We ran GGA-PBE on Ga5Al3N8 in Cm (-1.2% biaxial strain in the (001) plane) and found that its longest distance from N to its first shell of neighbours is 1.980 Å and its strain normal to the (001) plane is 0.557 %.

When alpha-LiFeO2-type LiInO2 ((001)-plane biaxial strain: +1.2%) is calculated with HSE06@PBE, the calculated smallest direct gap is 3.994 eV.

We ran GGA-PBE on ZrTaSi4 in Amm2, No. 38 and found that its density of states within about 0.2 eV of the Fermi level is 0.445 states/eV per atom.

We ran GGA-PBE on SiWO5 in I4mm, No. 107 and found that its calculated band gap is 1.61 eV.

We ran rev-vdW-DF2 on WMo3Te8 in Pmm2, No. 25 ((010)-plane biaxial strain: -0.8%) and found that its volume is 25.1 Å³ per atom.

When LiMnAs in P4/nmm is calculated with LDA, the net magnetic moment is 0.00 μB per atom.

We ran WC on Pb3Cd3STe5 in Pmmm and found that its density of states within about 0.4 eV of the Fermi level is 0.176 states/eV per atom.

We ran LDA on a freestanding sheet of BiNbSe4 (uniaxial strain of +1.5% in the sheet plane, transverse to the shortest primitive vector, no Poisson relaxation) and found that its energy relative to the unstrained cell is 1.525 meV/atom and its uniaxial stress, positive in tension is 0.982 N/m.